Within r2SCAN, orthorhombic intermetallic LaNiCu2Zn (space group Imm2) is found to have an EFG tensor eigenvalue Vzz for La of 3.14 ×10²¹ V/m², an EFG asymmetry parameter η at the La site of 0.15, a magnitude of CQ(La) of 15.6 MHz, a highest zero-field quadrupole resonance frequency of the La nuclei of 3.34 MHz, an EFG tensor eigenvalue Vzz for Ni of -3.33 ×10²¹ V/m² and an EFG asymmetry parameter η at the Ni site of 0.17.